DFT results

- Li2SrAsH [Cmcm], neutral Li self-interstitial, relative to the pure elements, supercell of 40 atoms: DFT-LDA (remark: doubtful: it includes the strain energy of another functional's geometry) E_f 1.3 eV